Calculated properties

* first transition state in the aqueous cleavage of the Si-Sb bond of Si(OH)3-SbH2 (a cluster model of antimony-doped silicon) by water, 3 further explicit waters, in pure water, associative path; at this point: Si-O forms: ωB97M-V/SMD//B3LYP-D4 Wiberg bond index of the Si–Sb bond to the leaving group 0.91, IAO partial charge of the central Si 1.51 e, IAO atomic charge on the departing Sb atom 0.13 e, Wiberg bond order of the Si–O bond being formed 0.22